Compound; Space group; Case; Theory; Mean a-axis lattice parameter in terms of the host cell [angstrom]; Misfit volume per Ge solute atom with respect to the pure host [Å3]
Si; Fd-3m, No. 227; periodically ordered alloy containing 1 Ge_Si per 32 Si lattice sites, neutral Si31Ge cell of symmetry I-43m; r²SCAN; 5.446; 2.2